a mean-field microkinetic model on RPBE//rev-vdW-DF2 (worse than guessing on published processes) run on thermal atomic layer deposition of ruthenium on Ru(10-15) with RuCp(CO)2Et followed by O3 and then H2, doses: 10 Pa for 2 s then 100 Pa for 10 s then 100 Pa for 10 s, with 5 s purges (remark: this model missed its lab check; every site acts as a step edge in the model; the precursor already loosens a ligand as it lands; the model has no sink for the precursor's carbon, so any that stays limits growth; no growth of Ru; that may be false, as this functional puts deposition too far uphill) finished: net number of Ru atoms deposited per unit area per cycle at 100 °C = 0.00 atoms/nm²